Calculated properties

GGA-PBEsol run on Al2SSe2 [Imm2], (010) surface, 11.3 Å film finished: electron affinity = 3.99 eV
GGA-PBEsol run on Rb2NaLaF6 [I4/m], (100) surface, 9.5 Å film finished: electron affinity = 1.75 eV